Task: estimate the LDA result for AgPAsN (space group #5) (C2 chemical order, 36% hetero-pairs) (remark: doubtful: the cells may differ in a second way, such as a distortion that only some of them made, so their differences needn't come from the stated change).
Answer: computed energy gap 0.00 eV

Task: estimate the GGA-PBEsol result for Ni$_2$Pt$_3$Co$_2$ (space group #107).
Answer: computed energy gap 0.00 eV

Q: What does optB88-vdW give for Tl$_3$RbCs$_2$I$_6$ (space group #12) (-1.2% (001) biaxial strain)?
A: The computed energy gap is 3.07 eV.

Q: What does DD-r²SCANH give for LaAsO$_4$ (space group #141) (using the LaVO$_4$ cell parameters)?
A: The computed energy gap is 7.49 eV.

Q: What does SCAN give for AgLi$_8$ (space group #139)?
A: The computed energy gap is 0.00 eV.

Q: What does TM give for PtZrO$_4$ (space group #109)?
A: The computed energy gap is 1.19 eV.

Task: estimate the HSE06+D3 result for CTe$_2$ (space group #60).
Answer: computed energy gap 1.58 eV

Q: What does LDA give for VAu$_3$S$_3$Te (space group #160)?
A: The computed energy gap is 0.60 eV.

Experimentally, unstrained As2Te3 (C2/m) has a band gap of 1.0 eV (298 K).
Task: estimate the LDA result for alpha-As$_2$Te$_3$ (-1.6% (100) biaxial strain).
Answer: computed energy gap 0.37 eV

Q: What does HSE give for Rb2CuRhF6 (space group Fm-3m)?
A: The computed energy gap is 2.22 eV.

Task: estimate the LDA result for Bi8Te3 (space group R-3m) (-1.5% biaxial strain in the (0001) plane).
Answer: computed energy gap 0.00 eV

When unstrained WO3 (phase not stated) is measured, the band gap is 2.8 eV (orthorhombic).
Q: What does N12-SX give for WO$_3$ (space group #129) (under +0.75% shear between [001] and [100])?
A: The computed energy gap is 1.99 eV.

Q: What does HSE give for HfVS3Te (space group P3m1) (+1.5% biaxial strain in the (0001) plane)?
A: The computed energy gap is 0.00 eV.

Task: estimate the HSE result for Sn2Ta2O7 (space group C2/m) (+3% biaxial strain in the (001) plane).
Answer: computed energy gap 2.76 eV

Task: estimate the HSE result for SnIn$_2$Au$_2$Sb (space group #160).
Answer: computed energy gap 0.00 eV

Q: What does HSEsol give for Al$_4$In$_2$Sb$_3$As$_3$ (space group #156) (using the Ga$_2$Al$_4$Sb$_3$As$_3$ cell parameters)?
A: The computed energy gap is 0.38 eV.